At the HSE06 + spin-orbit coupling level, the junction between AlP0.9375As0.0625 and GaP0.6875As0.3125 grown on GaP0.6875As0.3125(001) shows a conduction band offset of GaP0.6875As0.3125 with respect to AlP0.9375As0.0625 of 0.641 eV, a valence band offset of AlP0.9375As0.0625 with respect to GaP0.6875As0.3125 of -0.745 eV, a theoretical band gap of AlP0.9375As0.0625 of 2.160 eV and a theoretical band gap of GaP0.6875As0.3125 of 2.056 eV.
At the a dielectric-dependent hybrid + spin-orbit coupling level, the junction between PbTi0.5Zr0.5O3 and PbTi0.25Sn0.75O3 grown on PbTi0.25Sn0.75O3(001) (remark: this method failed a lab check: barrier for electrons) shows a conduction band offset of PbTi0.25Sn0.75O3 with respect to PbTi0.5Zr0.5O3 of -0.116 eV.
At the HSE06 + spin-orbit coupling level, the junction between MgTe0.875S0.125 and CdTe0.75Se0.25 grown on CdTe0.75Se0.25(110) shows a conduction band offset of CdTe0.75Se0.25 with respect to MgTe0.875S0.125 of -1.001 eV, a valence band offset of MgTe0.875S0.125 with respect to CdTe0.75Se0.25 of -0.560 eV, a theoretical band gap of MgTe0.875S0.125 of 2.707 eV and a theoretical band gap of CdTe0.75Se0.25 of 1.146 eV.
According to HSE06 + spin-orbit coupling, the junction between In0.0625Al0.75Ga0.1875Sb and Ga0.625In0.375Sb grown on AlSb(110) has a conduction band offset of Ga0.625In0.375Sb with respect to In0.0625Al0.75Ga0.1875Sb of -0.628 eV, a valence band offset of In0.0625Al0.75Ga0.1875Sb with respect to Ga0.625In0.375Sb of -0.471 eV and a theoretical band gap of In0.0625Al0.75Ga0.1875Sb of 1.409 eV.